GGA-PBEsol gives tetragonal Pt$_2$TiMgSr (I-4m2, no. 119) a min. optical phonon freq. at Γ (imag. as negative) of 96.39 1/cm.

GGA-PBEsol gives cubic RuV$_2$Ta (F-43m, no. 216) a min. optical phonon freq. at Γ (imag. as negative) of 205.1 1/cm.

r²SCAN+D3(BJ) gives triclinic BiTeSe$_4$ (P-1, no. 2) a min. optical phonon freq. at Γ (imag. as negative) of 43.48 1/cm.

rVV10 predicts that monoclinic Mo$_3$S$_2$SeTe$_3$ (Cm, no. 8) has a min. optical phonon freq. at Γ (imag. as negative) of 77.07 1/cm.

PET-OMat-S (machine-learned potential) gives triclinic Al$_3$Cu$_2$Ni$_3$ (P-1, no. 2) a min. optical phonon freq. at Γ (imag. as negative) of 92.75 1/cm.

PET-MAD-S 1.6 (machine-learned potential) predicts that monoclinic PbFrSb (C2/m, no. 12) has a min. optical phonon freq. at Γ (imag. as negative) of 27.24 1/cm.

GGA-PBEsol predicts that monoclinic CoIr$_3$Ru (C2/m, no. 12) has a min. optical phonon freq. at Γ (imag. as negative) of 79.08 1/cm.

GGA-PBEsol gives triclinic In$_2$Pd$_8$La (P-1, no. 2) (remark: doubtful: it relaxed to a cell whose proportions differ from the given one's by over 8%) a min. optical phonon freq. at Γ (imag. as negative) of 68.64 1/cm.

GGA-PBEsol gives hexagonal VScB$_4$ (P6/mmm, no. 191) a min. optical phonon freq. at Γ (imag. as negative) of 279.0 1/cm.

GGA-PBEsol predicts that Cd4HgO5 (C2/m) has a min. optical phonon freq. at Γ (imag. as negative) of 65.61 1/cm.

MACE-MPA-0 (machine-learned potential) predicts that tetragonal Al$_2$GaCo$_3$ (P4/mmm, no. 123) has a min. optical phonon freq. at Γ (imag. as negative) of 139.4 1/cm.

PET-OMat-S (machine-learned potential) gives Ti6TaCo5 (Immm) a min. optical phonon freq. at Γ (imag. as negative) of 110.9 1/cm.

GGA-PBEsol gives Y8ZnAl2 (C2/m) a min. optical phonon freq. at Γ (imag. as negative) of 36.64 1/cm.

PET-OMat-S (machine-learned potential) predicts that tetragonal Ga$_2$V$_3$ (P4/mbm, no. 127) has a min. optical phonon freq. at Γ (imag. as negative) of 94.51 1/cm.

GGA-PBEsol predicts that orthorhombic TiHf$_2$N (Immm, no. 71) has a min. optical phonon freq. at Γ (imag. as negative) of 131.3 1/cm.

GGA-PBEsol predicts that ScCuSnSe2Te (Cmcm) has a min. optical phonon freq. at Γ (imag. as negative) of 14.35 1/cm.

EAM (force field) gives PtNi2Cu3 (Cm) a min. optical phonon freq. at Γ (imag. as negative) of 91.20 1/cm.

PET-MAD-S 1.6+D3(BJ) (machine-learned potential) predicts that AuCuF6 (R-3) has a min. optical phonon freq. at Γ (imag. as negative) of 96.09 1/cm.

GGA-PBEsol predicts that CuBSe2 (Pna21) has a min. optical phonon freq. at Γ (imag. as negative) of 72.43 1/cm.

PET-OMAD-S (machine-learned potential) gives monoclinic La$_6$C$_2$N (C2/m, no. 12) a min. optical phonon freq. at Γ (imag. as negative) of 57.45 1/cm.

GGA-PBEsol predicts that tetragonal Ga$_4$CuAg (P4/mmm, no. 123) has a min. optical phonon freq. at Γ (imag. as negative) of 76.02 1/cm.

Stillinger-Weber (force field) predicts that monoclinic Zn$_3$HgSSe$_3$ (Cm, no. 8) has a min. optical phonon freq. at Γ (imag. as negative) of 61.44 1/cm.

MACE-MPA-0 (machine-learned potential) predicts that MgSc2Mn (P4/mmm) has a min. optical phonon freq. at Γ (imag. as negative) of 118.7 1/cm.

PET-OMat-S (machine-learned potential) predicts that monoclinic Ga$_3$AuHf$_3$ (C2/m, no. 12) has a min. optical phonon freq. at Γ (imag. as negative) of 48.58 1/cm.

GGA-PBEsol predicts that hexagonal Nb$_4$GeC$_2$Sb (P-6m2, no. 187) has a min. optical phonon freq. at Γ (imag. as negative) of 90.05 1/cm.

PET-OMat-S (machine-learned potential) predicts that trigonal CdScCsCl$_6$ (P312, no. 149) has a min. optical phonon freq. at Γ (imag. as negative) of 41.56 1/cm.

GGA-PBEsol predicts that WCr4 (I4/m) has a min. optical phonon freq. at Γ (imag. as negative) of 182.2 1/cm.

MACE-MPA-0 (machine-learned potential) predicts that rhombohedral AuPd$_2$V (R3m, no. 160) has a min. optical phonon freq. at Γ (imag. as negative) of 37.78 1/cm.

SevenNet-l3i5 (machine-learned potential) gives AgCuNiSn (Ama2) a min. optical phonon freq. at Γ (imag. as negative) of 46.49 1/cm.

GGA-PBEsol predicts that tetragonal Ni$_2$YLa$_2$B$_2$N$_3$ (I4/mmm, no. 139) has a min. optical phonon freq. at Γ (imag. as negative) of 105.9 1/cm.

SevenNet-l3i5 (machine-learned potential) gives ZrCr2Al4 (I4/mmm) a min. optical phonon freq. at Γ (imag. as negative) of 118.3 1/cm.

EAM (force field) predicts that monoclinic Ni$_4$PdFe (C2/m, no. 12) has a min. optical phonon freq. at Γ (imag. as negative) of 131.7 1/cm.